With PBEsol, we obtain for a Zn substitutional on Si (ZnSi) in tetragonal molybdenum nickel silicide (MoNi2Si2) in P4/mbm, #127 (sublattice concentration 1/12) a substitution energy of 1.16 eV. With SevenNet-l3i5 (machine-learned potential), we obtain for a Ge substitutional on Al (GeAl) (site 4 of 4) in monoclinic Al4Ga4As7Sb in Cm, #8 (sublattice concentration 1/8) a substitution energy of 1.20 eV. With PET-OMat-S (machine-learned potential), we obtain for a Cd substitutional on Zn (CdZn) (12-fold site) in monoclinic intermetallic YPd4Zn8 in C2/m, #12 (sublattice concentration 1/16) a substitution energy of 0.44 eV. With PBEsol, we obtain for an Au substitutional on Pd (AuPd) (site 2 of 2) in TiAl3-type Pd3Ta (sublattice concentration 1/27) a substitution energy of 0.47 eV. With PBEsol, we obtain for a Cd substitutional on Al (CdAl) (12-fold site) in monoclinic intermetallic Ir5Al6 in C2/m, #12 (sublattice concentration 1/18) a substitution energy of 2.05 eV. Calculations on a Ta substitutional on Ti (TaTi) in rhombohedral intermetallic TiNiAl5 in R3m, #160 (sublattice concentration 1/4) with TM (remark: doubtful: it includes the strain energy of another functional's geometry) yield a substitution energy of 0.23 eV. Calculations on Ta substituting for Y (14-fold site) in Y6PtIn2 in P-62m (1 in 18) with r2SCAN+SOC (remark: doubtful: it includes the strain energy of another functional's geometry) yield a substitution energy of 1.41 eV. Calculations on a Cl substitutional on O (ClO) (next to 2 Ir and 1 Ru) in orthorhombic ruthenium iridium oxide (RuIrO4) in Cmmm, #65 (sublattice concentration 1/16) with PBEsol yield a substitution energy of 2.82 eV. Calculations on a Cl substitutional on Te (ClTe) (next to 4 Hg) in trigonal ordered Hg0.5Zn0.5Te in P3m1, #156 (sublattice concentration 1/16) with LDA yield a substitution energy of 0.02 eV. With r²SCAN, we obtain for Cd substituting for In (site 1 of 2) in InAlP2 in Aem2 (1 in 8) (remark: doubtful) a substitution energy of 1.25 eV. Calculations on Sb substituting for Te in CsRbTeSe in P3m1 (1 in 9) with TM (remark: doubtful: it includes the strain energy of another functional's geometry) yield a substitution energy of 1.56 eV. With PBEsol, we obtain for a Ni substitutional on Fe (NiFe) in orthorhombic intermetallic FeCoPt2 in Cmmm, #65 (sublattice concentration 1/8) a substitution energy of 0.16 eV. With PBEsol, we obtain for C substituting for Si (site 7 of 7) in Sn3Ge2Si7 in P3m1 (1 in 21) a substitution energy of 1.17 eV. With SevenNet-l3i5 (machine-learned potential), we obtain for a Mg substitutional on Bi (MgBi) in orthorhombic intermetallic HfZrBi in Pnma, #62 (sublattice concentration 1/8) a substitution energy of 1.26 eV. With PET-OMat-S (machine-learned potential), we obtain for a Tl substitutional on Sn (TlSn) in NaCl-type tin selenide (sublattice concentration 1/16) a substitution energy of 0.05 eV. Calculations on a P substitutional on S (PS) (site 1 of 7) in trigonal Zr2Hf2S7Se in P3m1, #156 (sublattice concentration 1/28) with rVV10 (remark: doubtful) yield a substitution energy of 2.61 eV.